r²SCAN run on A15 SnV3, spin-paired calculation finished: bulk modulus = 175 GPa
r²SCAN run on tetragonal PTc3 (I-4, tetragonal) finished: density = 10.01 g/cm³, energy above competing phases = -21 meV/atom, cohesive energy = 5.92 eV/atom, states at Fermi level = 0.92 per eV per atom